{"formula": "the reaction Si2H6* → SiH3SiH2* + H* on Mo(110) precovered with 1.7 (CH3)3CN per nm²", "case": "1.75 nm² cell", "xc": "optB88-vdW//rev-vdW-DF2", "remark": "the same calculation in rev-vdW-DF2 missed its lab check on clean surfaces' barriers; an adsorbed state may be short-lived; only a state on top of the layer, and a chemisorbed one may have been missed; it may split as it lands; the saddle is mainly another motion than the bond's breaking", "activation barrier relative to the adsorbed reactant [eV]": 0.05}
{"formula": "scission of chemisorbed SiHI3 into adsorbed SiHI2 and adsorbed I on CsCl-type RuSi(110) with Ru/Si termination", "xc": "RPBE//rev-vdW-DF2", "remark": "it probably has a faster way to split; DFT didn't follow the whole path; the reactant is unbound in this method, so this means little", "activation barrier relative to the adsorbed reactant [eV]": 0.22}
{"formula": "dissociation step *CCHCHCC → *CHCC + *CHC on the (10-15) facet of Ru", "xc": "rev-vdW-DF2", "remark": "this method missed its lab check", "activation barrier relative to the adsorbed reactant [eV]": 1.05}
{"formula": "the reaction Ir(cyclo[CH2CHCHCHCHCH])* → Ir* + cyclo[CH2CHCHCHCHCH]* on Ir(111)", "xc": "optB88-vdW//rev-vdW-DF2", "remark": "the same calculation in rev-vdW-DF2 missed its lab check", "activation barrier relative to the adsorbed reactant [eV]": 0.78}
{"formula": "the reaction Ta(NH2)Br2* → Ta(HBr)(NH)Br* on N-terminated ε-TaN(10-11)", "xc": "r2SCAN+rVV10//rev-vdW-DF2", "remark": "the same calculation in rev-vdW-DF2 missed its lab check; only an estimate, as no saddle converged; the top lies below the separated reactants or products", "activation barrier relative to the adsorbed reactant [eV]": 1.55}
{"formula": "NH* + * → H* + N* on Al/Co-terminated CoAl(110), with * a surface site", "xc": "RPBE//rev-vdW-DF2", "activation barrier relative to the adsorbed reactant [eV]": 1.42}
{"formula": "bond cleavage in Mo(NH2)Cl3* yielding Mo(NH2)Cl2* and Cl* on the Mo/N-terminated (001) facet of β-phase Mo2N", "xc": "RPBE//rev-vdW-DF2", "activation barrier relative to the adsorbed reactant [eV]": 0.54}
{"formula": "reaction HMe-amd* → Me-amd* + H* on Cu(111)", "case": "HMe-amd: N,N'-dimethylacetamidine, Me-amd: N,N'-dimethylacetamidinate", "xc": "r2SCAN+rVV10//rev-vdW-DF2", "remark": "the same calculation in rev-vdW-DF2 missed its lab check", "activation barrier relative to the adsorbed reactant [eV]": 0.73, "ETS − E(gas-phase reactant) [eV]": -0.52}
{"formula": "the reaction WO2Br* → WO2* + Br* on W(110)", "xc": "rev-vdW-DF2", "remark": "this method missed its lab check; an earlier saddle may be higher", "activation barrier relative to the adsorbed reactant [eV]": 0.32}
{"formula": "elementary step *TiBr4 → *TiBr3 + *Br on the Si/Ti-terminated (131) facet of TiSi2 (C54 structure, a < b < c)", "xc": "RPBE//rev-vdW-DF2", "remark": "it probably has a faster way to split", "activation barrier relative to the adsorbed reactant [eV]": 0.08, "ETS − E(gas-phase reactant) [eV]": -1.63}
{"formula": "RhCl(CO)2* dissociation to Rh(CO)2* + Cl* at the (111) surface of rhodium", "xc": "rev-vdW-DF2", "remark": "this method missed its lab check", "activation barrier relative to the adsorbed reactant [eV]": 0.23, "ETS − E(gas-phase reactant) [eV]": -3.34}
{"formula": "cyclo[CH2CH2CH2CH2CH]_ads → cyclo[CH2CH2CH2CHCH]_ads + H_ads at the Co/Si-terminated CoSi2(110) surface", "xc": "optB88-vdW//rev-vdW-DF2", "remark": "the same calculation in rev-vdW-DF2 missed its lab check", "activation barrier relative to the adsorbed reactant [eV]": 0.78}
{"formula": "Cl atom transfer from adsorbed SiClI to the Si-terminated (112) surface of tetragonal WSi2, leaving SiI*", "xc": "rev-vdW-DF2", "remark": "this method missed its lab check", "activation barrier relative to the adsorbed reactant [eV]": 0.29}
{"formula": "bond scission of adsorbed SiCl3N(CH3)2 that gives N(CH3)2* and SiCl3* on Si-terminated MoSi2(112) with the tetragonal crystal structure", "xc": "optB88-vdW//rev-vdW-DF2", "remark": "the same calculation in rev-vdW-DF2 missed its lab check; a lower path, on which other bonds change too, may exist; only an estimate, as no saddle converged", "activation barrier relative to the adsorbed reactant [eV]": 1.03, "ETS − E(gas-phase reactant) [eV]": -0.02}
{"formula": "H atom transfer from adsorbed CH3CH(CH3)NCHCH to the Si-terminated NiSi2(111) surface, leaving CH3C(CH3)NCHCH*", "xc": "r2SCAN+rVV10//rev-vdW-DF2", "remark": "the same calculation in rev-vdW-DF2 missed its lab check", "activation barrier relative to the adsorbed reactant [eV]": 1.47}
{"formula": "reaction Al(N(CH3)2)2(Cp)* → Al(N(CH3)2)(Cp)* + N(CH3)2* on Al-terminated θ-CuAl2(001)", "xc": "RPBE//rev-vdW-DF2", "activation barrier relative to the adsorbed reactant [eV]": 0.60, "ETS − E(gas-phase reactant) [eV]": -0.40}
{"formula": "AlH* -> Al* + H* on Al/Rh-terminated RhAl (110)", "xc": "optB88-vdW//rev-vdW-DF2", "remark": "the same calculation in rev-vdW-DF2 missed its lab check", "activation barrier relative to the adsorbed reactant [eV]": 0.42}
{"formula": "the reaction ring-C6* → chain-C6* on Al/Ni-terminated NiAl(110)", "case": "chain-C6: a chain of bare carbon atoms, ring-C6: a ring of bare carbon atoms", "xc": "rev-vdW-DF2", "remark": "this method missed its lab check", "activation barrier relative to the adsorbed reactant [eV]": 0.70}
{"formula": "SiF2I(a) → SiF2(a) + I(a) on CoSi(100)-Co/Si", "xc": "optB88-vdW//rev-vdW-DF2", "remark": "the same calculation in rev-vdW-DF2 missed its lab check; the top lies below the separated reactants or products", "activation barrier relative to the adsorbed reactant [eV]": 0.18}
{"formula": "CH3CH2CH2(a) → CH3CH2CH(a) + H(a) on Al3Sc(111)-Al/Sc", "xc": "r2SCAN+rVV10//rev-vdW-DF2", "remark": "the same calculation in rev-vdW-DF2 missed its lab check", "activation barrier relative to the adsorbed reactant [eV]": 0.96}
{"formula": "the reaction TaCp(CO)* → Ta(CO)* + (Cp)* on Al-terminated Al3Ta(110)", "xc": "r2SCAN+rVV10//rev-vdW-DF2", "remark": "the same calculation in rev-vdW-DF2 missed its lab check; only an estimate, as no saddle converged", "activation barrier relative to the adsorbed reactant [eV]": 3.00}